Mn2UPuO8 (Cmmm) by r²SCAN+U -> calculated E_g^SOC 0.00 eV
Fe5Cr(PO4)6 (R3) by HSE06 -> size of the largest magnetic moment inside any iron atomic sphere 4.16 Bohr magnetons, size of the largest magnetic moment inside any chromium atomic sphere 2.39 Bohr magnetons
Nb6MnGa2 (P-62m) by r2SCAN -> absolute value of eQV_zz/h at the gallium nucleus 26.5 MHz, Ga NQR frequency ν_NQR (highest line) 13.3 MHz
Ca2Cu7Al12 (P-3) by r2SCAN -> n(Cu 3d) per atom summed over filled states 9.7, centre of gravity of the occupied Cu 3d states with respect to the Fermi energy -3.94 eV, n(Al 3p) per atom summed over filled states 2.4, centre of gravity of the occupied Al 3p states with respect to the Fermi energy -3.57 eV
ScPtAuIn (F-43m) by r2SCAN -> interband part of Im ε(ω) at a photon energy of 3 eV 9.7, interband part of Im ε(ω) at a photon energy of 5 eV 10
Ti5Rh6Cu (Immm) by r2SCAN -> n(Ti 3d) per atom summed over filled states 2.7, centre of gravity of the occupied Ti 3d states with respect to the Fermi energy -2.94 eV, n(Rh 4d) per atom summed over filled states 8.3, centre of gravity of the occupied Rh 4d states with respect to the Fermi energy -3.46 eV, n(Cu 3d) per atom summed over filled states 9.7, centre of gravity of the occupied Cu 3d states with respect to the Fermi energy -3.00 eV
Ca3Ag9Ga2 (Immm) by r2SCAN -> n(Ag 4d) per atom summed over filled states 9.9, centre of gravity of the occupied Ag 4d states with respect to the Fermi energy -4.99 eV, n(Ga 4s) per atom summed over filled states 1.6, centre of gravity of the occupied Ga 4s states with respect to the Fermi energy -6.23 eV, n(Ga 4p) per atom summed over filled states 2.8, centre of gravity of the occupied Ga 4p states with respect to the Fermi energy -2.69 eV
K2Sr(SeO4)2 (R-3m) by r2SCAN -> mean atoms-in-molecules (AIM) charge on K 0.89 e, mean atoms-in-molecules (AIM) charge on Sr 1.72 e, mean atoms-in-molecules (AIM) charge on Se 2.96 e, mean atoms-in-molecules (AIM) charge on O -1.18 e
Tl4PoSe5 (I4/m) by r²SCAN+rVV10 -> Fermi-level density of states 0.49 per eV per atom
Nb3Rh2Ir3 (Pmmm) by r2SCAN -> interband part of Im ε(ω) at a photon energy of 0.5 eV 71, interband part of Im ε(ω) at a photon energy of 0.75 eV 52, interband part of Im ε(ω) at a photon energy of 1 eV 40, interband part of Im ε(ω) at a photon energy of 1.25 eV 33, interband part of Im ε(ω) at a photon energy of 1.5 eV 38, interband part of Im ε(ω) at a photon energy of 2 eV 37
CoPtGa2 (P4/mmm) by r2SCAN -> shortest Co–Ga bond length 2.50 Å, shortest Pt–Ga bond length 2.67 Å
NbMoMn4 (F-43m) by r2SCAN -> absolute value of eQV_zz/h at the molybdenum nucleus 1.52 MHz, Mo NQR frequency ν_NQR (highest line) 0.452 MHz, main component V_zz of the EFG tensor at Mn 1.10 ×10²¹ V/m², quadrupole asymmetry parameter for manganese 0.37, absolute value of eQV_zz/h at the manganese nucleus 8.76 MHz, Mn NQR frequency ν_NQR (highest line) 2.56 MHz
C11H10N4O3S2 (P-1) by r²SCAN+rVV10 -> n(N 2p) per atom summed over filled states 3.2, band center ε_2p − E_VBM of occupied N states -4.12 eV, n(S 3p) per atom summed over filled states 2.6, band center ε_3p − E_VBM of occupied S states -4.05 eV
RbTlGa2Br8 (R-3) by r²SCAN+rVV10 -> electron eff. mass (ab plane) 0.45 m₀, conduction-band effective mass along c 0.70 m₀
MoRu2Zn (P4/mmm) by r2SCAN -> optical reflectivity R at 450 nm 58 %, optical reflectivity R at 550 nm 61 %, optical reflectivity R at 633 nm 58 %, optical reflectivity R at 650 nm 57 %
CaCu2GaGe (Imm2) by r2SCAN -> n(Ge 4s) per atom summed over filled states 1.5, centre of gravity of the occupied Ge 4s states with respect to the Fermi energy -8.70 eV, n(Ge 4p) per atom summed over filled states 3.5, centre of gravity of the occupied Ge 4p states with respect to the Fermi energy -2.96 eV
Nb2Rh2In (P4/mbm) by r2SCAN -> n(In 5p) per atom summed over filled states 2.2, centre of gravity of the occupied In 5p states with respect to the Fermi energy -3.40 eV
Sc5Pd4Cu (P4/mmm) by r2SCAN -> n(Sc 3d) per atom summed over filled states 1.8, centre of gravity of the occupied Sc 3d states with respect to the Fermi energy -2.34 eV, n(Pd 4d) per atom summed over filled states 9.3, centre of gravity of the occupied Pd 4d states with respect to the Fermi energy -3.73 eV, n(Cu 3d) per atom summed over filled states 9.7, centre of gravity of the occupied Cu 3d states with respect to the Fermi energy -3.34 eV
Ti3NbIn (Cmcm) by r2SCAN -> μ_0M_s 0.24 T, degree of spin polarisation at the Fermi energy 16 %
La2CuGeN (P21/m) by r2SCAN -> main component V_zz of the EFG tensor at Cu 10.7 ×10²¹ V/m², quadrupole asymmetry parameter for copper 0.51, absolute value of eQV_zz/h at the copper nucleus 56.9 MHz, Cu NQR frequency ν_NQR (highest line) 29.6 MHz, main component V_zz of the EFG tensor at Ge -4.72 ×10²¹ V/m², quadrupole asymmetry parameter for germanium 0.84
K2Sb(SO4)F3 (P212121) by r2SCAN -> electron DOS effective mass 10 m₀, effective density of states at the conduction band edge at 300 K 8.5e+20 cm^-3, energy separation to the next conduction band 0.00 eV, valence-band hole effective mass 12 m₀, m*_DOS,h 12 m₀, effective density of states in the valence band at 300 K 1.1e+21 cm^-3
KAgSiAs2 (Cmme) by r²SCAN+rVV10 -> calculated energy band gap 0.59 eV
Cu2AuSnSe4 (I-42m) by r2SCAN -> DOS(E_F) (with SOC) 0.51 per eV per atom
La4AsTe3 (Cmmm) by r²SCAN+rVV10 -> real relative permittivity (n² − k²) at 633 nm 3.4, imaginary permittivity ε″ at 633 nm 2.4